{"compound": "isolated slab with 8 metal-atom layers built from bulk P21/c Hf0.5Zr0.5O2 in the (011) orientation", "system": "alternating planes of hafnium and zirconium, uptake of 1 NH3 per 38 Å² cell on each face", "method": "LDA on r2SCAN+rVV10 geometries", "remark": "not checked against measurements; sensitive to the arrangement of H", "magnitude of the difference between its faces' vacuum levels [eV]": 0.03}